Simulation summary

[B3LYP-D4/C-PCM with no outer waters] water-solvated [Te(H3SiO4)(OH)3] complex, seesaw, singlet, ligand bound by 1 O, protonated at O ×3; ligand, in any protonation state: silicate: distance between tellurium and the coordinating oxygen of the ligand = 2.105 Å, shortest bond distance r(Te–OH) = 1.961 Å, maximum Te–OH bond distance = 2.036 Å